We ran RPBE on Zn on Ni's site in Ni (space group Fm-3m) (remark: this method missed its lab check) and found that its isotropic principal value of the elastic dipole (positive if it expands the crystal) is 2.5 eV.
We ran DFT-PBEsol on vanadium (V, which isn't a vacancy) on Cu's site in Cu (space group Fm-3m) (remark: this method missed its lab check) and found that its isotropic principal value of the elastic dipole (positive if it expands the crystal) is 3.2 eV.
We ran DFT-r2SCAN on a Si(C) center in 3C-SiC (space group F-43m, no. 216) (lowest-energy configuration for each charge state) (remark: not checked against measurements) and found that its isotropic principal value of the elastic dipole (positive if it expands the crystal) (charge 0) is 22.3 eV.
We ran DD-r2SCAN on a V(O) center in MgO (magnesium oxide) (lowest-energy configuration for each charge state) (remark: not checked against measurements) and found that its isotropic principal value of the elastic dipole (positive if it expands the crystal) (charge 0) is 2.4 eV.